Computed values

| Compound | Symmetry | System | Theory | Remark | Vertical emission energy for radiative hole capture at charge state -1 [eV] | Vertical excitation energy from the VBM to the defect level, initial charge state 0 [eV] |
|---|---|---|---|---|---|---|
| monoclinic HfO₂ | P2₁/c, no. 14 | vanadium on the hafnium site, net spin 1 μB at charge 0 and 2 μB at charge -1 | DD-r2SCAN | the host also self-traps holes; such values missed their lab check | 1.56 | 3.90 |